Calculations on CaMg5Ag6 (No. 71) with r²SCAN yield an energy of formation of -0.19 eV/atom. With r2SCAN+rVV10, we obtain for Sr3In2P4 (C2/c) an energy of formation of -1.01 eV/atom. Calculations on La5Rh2Ge5 (No. 12) with r²SCAN yield an energy of formation of -0.88 eV/atom. With r2SCAN+rVV10, we obtain for K5TlBr6 (No. 12) an energy of formation of -1.80 eV/atom. Calculations on Y2Pt4CuP3 (No. 115) with r²SCAN yield an energy of formation of -0.97 eV/atom. With r²SCAN, we obtain for La5Co (No. 12) an energy of formation of 0.05 eV/atom. With r²SCAN, we obtain for Mg6Ga12Sn (R-3) an energy of formation of -0.01 eV/atom. With r²SCAN, we obtain for CrFe2As6 (P2/m) an energy of formation of -0.16 eV/atom.